Computed values

crystal & symmetry & system & functional & remark & result \\
\hline
CoTeO3 & Pnma & - & r²SCAN+U and HSE06 & - & electronic dielectric constant 4.84; ionic permittivity 11.3; refractive index 2.20; optical birefringence 0.154; sub-gap reflectivity R 0.140; electronic polarizability volume 8.14 Å³ per formula unit \\
Sr4AlRuO8 & Cmmm & at 600 K & DFT (r2SCAN) & - & κ_L along a 3.6 W/mK; lattice thermal conductivity along [010] 3.2 W/mK; κ_L,c 3.6 W/mK \\
CaSn4Te5 & Immm, no. 71 & hole carriers & r²SCAN + spin-orbit coupling & The undoped crystal's own electrons and holes change the coefficient by 10 μV/K or more up to 10¹⁸ per cm³ at 600 K and up to 10¹⁹ at 900 K, and the second set's often at heavier doping and lower temperature too. Those values hang on the gap, and on giving electrons and holes the same relaxation time. r2SCAN usually makes a gap too narrow. HSE06 gives these bands a gap of 0.40 eV & Seebeck coefficient S at T = 900 K and doping concentration 1e+18 cm⁻³ 83 uV/K; Seebeck coefficient S at T = 900 K and doping concentration 1e+19 cm⁻³ 239 uV/K; Seebeck coefficient S at T = 900 K and doping concentration 1e+20 cm⁻³ 200 uV/K; Seebeck coefficient S at T = 900 K and doping concentration 1e+21 cm⁻³ 85 uV/K \\
cooperite (platinum(II) sulfide) & - & CB electrons & HSE06 + spin-orbit coupling & - & Seebeck coefficient S at T = 900 K and doping concentration 1e+18 cm⁻³ -658 uV/K; Seebeck coefficient S at T = 900 K and doping concentration 1e+19 cm⁻³ -460 uV/K; Seebeck coefficient S at T = 900 K and doping concentration 1e+20 cm⁻³ -269 uV/K; Seebeck coefficient S at T = 900 K and doping concentration 1e+21 cm⁻³ -118 uV/K \\
Cs4Mg3H10 & Cmce, no. 64 & at 300 K & DFT (r2SCAN) & - & median mean free path (MFP) of heat-conducting phonons 42 nm; median v_g (heat carriers) 1.8 km/s; median τ of heat-carrying phonons 27 ps \\
BiFe(BO3)2 & R-3, no. 148 & at 600 K & r²SCAN+U & - & median mean free path (MFP) of heat-conducting phonons 9.5 nm; median v_g (heat carriers) 2.8 km/s; median τ of heat-carrying phonons 3.3 ps \\
SrCa4P8 & C2/m, no. 12 & - & DFT (r2SCAN) & - & phonon free energy F_ph(50 K) 42 meV atom⁻¹; phonon free energy F_ph(100 K) 40 meV atom⁻¹; phonon free energy F_ph(200 K) 27 meV atom⁻¹; phonon free energy F_ph(298 K) 3 meV atom⁻¹; phonon free energy F_ph(600 K) -109 meV atom⁻¹; phonon free energy F_ph(1000 K) -316 meV atom⁻¹ \\
SrMg2F6 & P-31m, no. 162 & at 600 K & DFT (r2SCAN) & - & ω at 50% κ_ph accumulation 69 1/cm; ω at 90% κ_ph accumulation 228 1/cm \\